Computed values

compound; space group; case; functional; remark; result
(2×1)-reconstructed Si(100) carrying one Cl on every dimer atom; -; etch step Cl2(g) → Cl (held as an anion, near the surface but with no covalent bond to it) + Cl (on the site's own Si and its neighbour Si), with the surface's Si-Si (the named bond) parted (the first reaction of Cl2 near the Si-Si dimer bond of (*Si)2(*SiCl)SiCl), surface area of 1.18 nm² per cell; rev-vdW-DF2//r2SCAN+rVV10; "r2SCAN+rVV10 missed its lab check on barriers; another bond may react more easily"; "barrier height measured from the adsorbed state 0.55 eV; apparent activation barrier relative to the separated reactants 0.40 eV; reverse barrier 0.61 eV; largest cumulative energy rise between any state and a later one on the reaction pathway 0.55 eV"
B + Cl system (two neutral atoms in free space); -; lowest-energy electronic solution found, classical scattering integral over the repulsive part of the pair potential, energy as E_CM; scalar-relativistic PBE0; not checked against measurements; "momentum-transfer cross section at 100 eV 1.96 Å²; momentum-transfer cross section at 300 eV 0.959 Å²; momentum-transfer cross section at 1000 eV 0.378 Å²; momentum-transfer cross section at 3000 eV 0.137 Å²"
4H-silicon carbide; -; cobalt at the silicon position (Co_Si), Wyckoff 2b site, 4-fold coordinated by C, mean neighbour distance 1.89 Å; G0W0 from r2SCAN + r2SCAN relaxation energies; "less sure for a partly filled d or f shell; the host's gap may be too narrow; not converged with the cell's size; not checked against measurements"; (1+/0) donor level above the valence band 1.42 eV
gaseous SiF3(OH); -; name: trifluoro(hydroxy)silane; binary-encounter-Bethe (BEB) theory on Hartree-Fock orbitals with an ωB97M-V threshold; not checked against measurements; "electron-impact ionisation rate coefficient for Maxwellian electrons at kT = 2 eV 1.1e-17 m³/s; electron-impact ionisation rate coefficient for Maxwellian electrons at kT = 3 eV 1.9e-16 m³/s; electron-impact ionisation rate coefficient for Maxwellian electrons at kT = 5 eV 2.5e-15 m³/s; electron-impact ionisation rate coefficient for Maxwellian electrons at kT = 10 eV 2.3e-14 m³/s"
tetragonal CaZn2Al2; I4/mmm; -; PBEsol + Boltzmann transport; the same calculation in r2SCAN missed its lab check; "electron mean free path λ along a at 295 K, from the ρλ product and the phonon-limited resistivity 14.7 nm; electron mean free path λ along c at 295 K, from the ρλ product and the phonon-limited resistivity 12.1 nm; current-weighted electron mean free path along the a axis at 295 K 15.8 nm; λ_e along c (current-weighted, T = 295 K) 12.7 nm"
gaseous CuCl(CO); -; name: carbonylchlorocopper; PBE0-D3(BJ)//ωB97X-D3(BJ); not checked against measurements; "vertical ionization energy 10.07 eV; adiabatic IP 9.97 eV; vertical electron affinity EA_v 0.55 eV; adiabatic electron affinity 0.79 eV; anion vertical electron detachment energy (VEDE) 1.23 eV"
wurtzite GaN with Er on 41.7% of the cation sites; -; stress-free, one quasi-random Ga28Er20N48 cell; HSE; "this method missed its lab check; 4f levels left out"; calculated VBM–CBM gap (counting any defect levels) 2.94 eV
NO adsorbed on Si-terminated ZrSi2(021) (axes c < a < b); -; -; detailed balance with unit sticking on r2SCAN+rVV10//rev-vdW-DF2; "the same calculation in rev-vdW-DF2 missed its lab check on binding energies; the surface itself rearranges"; "log10 of the thermal desorption rate constant k_des in s⁻¹ at 200 °C -13.2; log10 of the thermal desorption rate constant k_des in s⁻¹ at 300 °C -8.0; log10 of the thermal desorption rate constant k_des in s⁻¹ at 400 °C -4.3"
the L12 Al3Sc(111) / 11.5 F atoms per nm² / L12 Al3Sc(111) junction; -; listed from the bottom up, close-packed rows parallel, the two leads twinned; LAK + Landauer transport; "the same calculation in r2SCAN missed its lab check on sharp joins of pure metals; an idealized interface; a lower structure may exist"; "specific resistance 3.66 fΩ m²; average reflection probability R 66.4 %; Landauer conductance per unit area 0.1813 ×10¹⁵ S/m²"
gas-phase dissociative ionization e⁻ + Zr(OiPr)3 → Zr(OiPr)2 + OiPr⁺ (rearranged) + 2 e⁻; -; -; r2SCAN-D4//ωB97X-D3(BJ); "not checked against measurements; a ground state's spin is unsure"; thermodynamic threshold energy at 0 K 10.82 eV
amorphous In-Ga mixed oxide with a molar In-to-Ga ratio of 3:1; -; "Ga atom (with a share of the trapped electrons; neighbours O at 1.86, 1.88 and 1.94 Å; nearest metal In at 2.66 Å; 1.47 Å from the defect) at an O vacancy (charge 0; the missing O was bonded to 3 In and 1 Ga; nearest metals Ga at 1.5 Å, In at 1.8 Å, In at 2.4 Å, In at 3.3 Å and Ga at 3.3 Å)"; r²SCAN; "not checked against measurements; a learned potential made the glass; with the core hole its sign may differ"; "initial-state ΔBE(Ga 1s) vs. the Ga mean in the defect-free film 0.23 eV; initial-state Ga 1s core-level binding energy shift relative to the same atom in the defect-free structure 0.12 eV"
uncovered (0001) face of cobalt; -; "Cl atom (in Cl3Mo; bonded to Mo) of the adsorbed product of the step MoCl4* → MoCl3* + Cl* (earlier: MoCl5 dissociates at its bond to Cl), surface coverage 1.19 nm⁻²"; PBEsol ΔSCF on r2SCAN+rVV10 geometries; "its lab check passed, but had no case like this; the product may have lower forms"; Cl 2p3/2 core-electron binding energy (CEBE) from E_F on a scale anchored to one measured line 198.44 eV
strontium- and silicon-codoped wurtzite AlN, with 8.33% and 8.33% of cation sites occupied, respectively; -; σ = 0, single SQS configuration, Al40Sr4Si4N48; r²SCAN; -; c-axis longitudinal speed of sound under open-circuit conditions 10.04 km/s
Mg + Tl system (two neutral atoms in free space); -; zero of energy at infinitely separated atoms, lowest electronic state obtained; scalar-relativistic PBE0; "not checked against measurements; lacks spin-orbit coupling, which matters here"; "interaction energy at a separation of 1.5 Å 17.42 eV; interaction energy at a separation of 1.6 Å 12.25 eV; interaction energy at a separation of 1.8 Å 6.159 eV; interaction energy at a separation of 2 Å 2.882 eV; interaction energy at a separation of 2.2 Å 1.158 eV; interaction energy at a separation of 2.4 Å 0.264 eV"
single-layer WSe2 capped with one H-MoSTe layer (S-Mo-Te, Te outermost) in AbA-CaC stacking order; -; stacking written from the bottom layer up, anion sites capitalized, lattice mismatch fully accommodated by strain; HSE06 on r2SCAN+rVV10 geometries; not checked against measurements; "absolute Γ-point VBM position (referenced to the vacuum above) -3.873 eV; wavefunction weight on layer 1 from the bottom at the valence band edge E_v 70 %; wavefunction weight on layer 2 from the bottom at the valence band edge E_v 30 %; energy of the conduction band bottom at 0.56 of the Γ-to-K line with the top-side vacuum level set to zero -3.127 eV; layer-projected weight of the conduction band minimum (CBM) on layer 1 from the bottom 1 %; layer-projected weight of the conduction band minimum (CBM) on layer 2 from the bottom 99 %"
gas-phase dissociative ionization e⁻ + SiMe(SiH3) → Si(SiH3) + CH3⁺ + 2 e⁻; -; -; PBE0-D3(BJ)//ωB97X-D3(BJ); not checked against measurements; thermodynamic threshold energy at 0 K 12.97 eV
gas-phase ligand exchange Si(CH3)3(N(CH3)2) + SiH2Cl2 → SiCl(CH3)3 + SiH2ClN(CH3)2; -; -; transition-state theory with Eckart tunneling on ωB97M-V//ωB97X-D3(BJ); not checked against measurements; "log₁₀ of the rate coefficient in cm³ molecule⁻¹ s⁻¹ at 100 °C in the high-pressure limit -28.2; log₁₀ of the rate coefficient in cm³ molecule⁻¹ s⁻¹ at 200 °C in the high-pressure limit -25.8; log₁₀ of the rate coefficient in cm³ molecule⁻¹ s⁻¹ at 300 °C in the high-pressure limit -24.2; log₁₀ of the rate coefficient in cm³ molecule⁻¹ s⁻¹ at 400 °C in the high-pressure limit -23.0"
O at the Σ5 (001) twist grain boundary in bcc Mo; -; interstitial, 1.01 solute atoms per nm²; PBEsol + Landauer transport; "the same calculation in r2SCAN missed its lab check on pure metals' clean boundaries; may not be converged"; "Δγ_GB (specific resistance change from the clean GB) 0.040 fΩ m²; specific resistance 1.11 fΩ m²; average reflection probability R 58.5 %; Landauer conductance per unit area 0.5276 ×10¹⁵ S/m²"
Co(tmeda)Cl adsorbed on Co/Si-terminated CoSi(100) precovered with 16.6 Si per nm²; -; 1.56 nm² cell, tmeda: tetramethylethylenediamine; RPBE//rev-vdW-DF2; "the same calculation in rev-vdW-DF2 missed its lab check on clean surfaces; an adsorbed state may be short-lived; it binds differently on the clean surface"; change in adsorption energy relative to the clean surface (positive = weaker binding) -0.29 eV
single In adatom on a free-standing pristine 1H-TaS2 monolayer; -; at the relaxed adatom position; rev-vdW-DF2; the same calculation in r2SCAN+rVV10 missed its lab check; absolute out-of-plane displacement from the sheet mid-plane 3.73 Å
ScF3(100) at its fivefold site; -; ligand transfer F* + HCl → Cl* + HF, which hands Cl to a top Sc atom (originally bonded to 5 F), 1.62 nm² cell; RPBE//r2SCAN+rVV10; "r2SCAN+rVV10 missed its lab check on barriers; a barrierless path may exist; a higher saddle may lie on the way; a lower path may exist; the saddle covers only a later part of the step; the saddle covers only part of the step; the saddle may be that of another motion"; reverse activation energy from the adsorbed products 0.10 eV
HfO2 (polar orthorhombic Pca2₁) doped with Gd on 12.5% of the cation sublattice and charge-balanced by vacancies on 3.12% of O sites; -; fully relaxed (zero stress), one Hf28Gd4O62 SQS realization, single ferroelectric domain, Voigt axes 1 ∥ long lattice vector and 3 ∥ P counted from fluorite; r²SCAN; not checked against measurements; "elastic stiffness C44 79 GPa; elastic stiffness C55 60 GPa; elastic stiffness C66 103 GPa"
gaseous P(NH2)3; -; name: triaminophosphine; binary-encounter-Bethe (BEB) theory on Hartree-Fock orbitals with an ωB97M-V threshold; not checked against measurements; "peak electron-impact total ionization cross section (TICS) 11.0 Å²; electron ionization (EI) cross-section peak energy 75 eV"
aqueous [Au(S2O3)(H2O)]⁻; -; "linear, singlet, ligand bound by 1 S; ligand, in any protonation state: thiosulfate"; B3LYP-D4/C-PCM with no outer waters; -; maximum harmonic vibrational wavenumber 3794 cm^-1
polar orthorhombic (Pca21) HfO2 with Ce on 6.25% of the cation sites; -; (111) film at -3% biaxial strain, one quasi-random Hf30Ce2O64 cell, uniform polarization reversal through the tetragonal structure; GGA-PBEsol; not checked against measurements; "switching barrier E_b 41.2 meV per formula unit; energy difference between the reversed and initial states at fixed dopant positions 11.3 meV per formula unit; ferroelectric polarization P_s along c, half of the total reversal 2P_s 56.8 μC/cm2"
Hf adatom on Ru(0001); -; -; GGA-PBEsol; the same calculation in r2SCAN+rVV10 missed its lab check on barriers; surface migration energy by the hopping mechanism, easiest direction 0.386 eV
gas-phase dissociation SiF3(acac) → SiF3 + acac; -; acac: acetylacetonato; r2SCAN-D4//ωB97X-D3(BJ); not checked against measurements; 0 K bond dissociation energy 4.60 eV
cubic zinc selenide; F-43m; interstitial Frank partial, partial with b = 1/3⟨111⟩ bounding a (111) stacking fault, ξ ∥ ⟨110⟩, lowest-energy core of those found, dipole supercell with cores 20 Å apart; dielectric-dependent r2SCAN hybrid on r2SCAN geometries; not checked against measurements; total energy per unit length of dislocation line, E_core + E_el + E_SF, Se/Zn core average 0.948 eV/Å
monoclinic-phase HfO2(001) capacitor with TaC(001) electrodes; -; "C atom (bonded to 6 Ta at 2.21 to 2.27 Å; 4.4 Å into the electrode from the electrode's outer plane) in a stack"; PBEsol ΔSCF on r2SCAN geometries; "atoms' shifts narrowly missed their lab check; one small model of the interface"; "BE(C 1s) from the Fermi level after calibration against a single measured line 283.34 eV; C 1s BE shift vs. the electrode-interior average 0.00 eV; C 1s core-level shift in the initial-state approximation, referenced to the mean line inside the electrode 0.00 eV; final-state (screening) contribution to the C 1s binding-energy shift, referenced to the electrode-interior average 0.00 eV"
As + W system (two neutral atoms in free space); -; lowest-energy electronic solution found, classical scattering integral over the repulsive part of the pair potential, energy as E_CM; scalar-relativistic LDA; not checked against measurements; "momentum-transfer cross section at 100 eV 4.63 Å²; momentum-transfer cross section at 300 eV 2.98 Å²; momentum-transfer cross section at 1000 eV 1.69 Å²; momentum-transfer cross section at 3000 eV 0.951 Å²"
metathesis reaction CrO2Cl2 + Zn(C2H5)2 → CrO2(C2H5)Cl + Zn(C2H5)Cl in the gas phase; -; -; ωB97X-D3(BJ); -; "bond length r(Cr–Cl) (reactant 1, reacting bond) 2.11 Å; Mayer bond order (MBO) of the reactive Cr–Cl bond in the first reactant 1.05; q(Cr) (Hirshfeld, reactant 1) 0.70 e; bond distance d(Zn–C) (reactant 2, reacting bond) 1.96 Å; Zn–C Mayer bond order in the second reactant (reacting bond) 0.97; Hirshfeld charge at the Zn center of the second reactant 0.48 e"
hydroxylated α-Al2O3(0001) with a bridging OH density of 15.3 nm⁻²; -; band of the symmetric C-H stretch of CH3 bonded to N (2 modes per cell) at the reacting site after the step O-H* + SiMe2(NMe2)2 → O-SiMe2(NMe2)* + HNMe2, in-plane cell area of 1.4 nm²; GGA-PBEsol; "not checked against measurements; the product may have lower forms; rough, from few k-points"; in-plane IR intensity per cell (x + y) 87 km/mol